IrPdCuGa intermetallic [F4̄3m], (110) surface plane, 6.3-Å-thick slab by HISS (remark: doubtful: it includes the strain energy of another functional's geometry) -> surface energy 1.85 J/m2
lithium barium niobium nitride Li₃Ba₂NbN₄ [C2/c], (001) surface plane, 4.8-Å-thick slab by optB88-vdW (remark: doubtful: it includes the strain energy of another functional's geometry) -> surface energy 0.95 J/m2
strontium zirconium tin oxide Sr₂ZrSnO₆ [P2₁/c], (010) surface plane, 11.5-Å-thick slab by PBEsol -> surface energy 1.30 J/m2
Zr2AlC [R-3m], (11-20) surface, 9.9 Å film by r2SCAN+SOC (remark: doubtful: it includes the strain energy of another functional's geometry) -> surface energy 2.22 J/m2